Calculated properties

PtS (P4$_2$/mmc) / r2SCAN (remark: without LO-TO splitting) / highest optical phonon frequency at Γ: 473 cm^-1
Li$_5$AsO (F$\bar{4}$3m) / PBEsol (remark: without LO-TO splitting) / highest optical phonon frequency at Γ: 862 cm^-1